Q: What does optB88-vdW give for δ3-molybdenum mononitride?
A: The density of electronic states g(E) within roughly 0.4 eV on either side of the Fermi level is 0.385 states/eV per atom.

Task: estimate the HSE06 result for Pt_Ni in Mg5 Ni1 (#189) (1 out of 6).
Answer: substitutional energy -2.21 eV

Q: What does WC give for CaMgNbN3 (C2) (remark: doubtful: it includes the strain energy of another functional's geometry)?
A: The enthalpy of formation is -1.15 eV atom⁻¹.

Q: What does SevenNet-0+D3(BJ) (machine-learned potential) give for Br4 Mn1 Pb1 (#10)?
A: The enthalpy of formation is -1.08 eV atom⁻¹.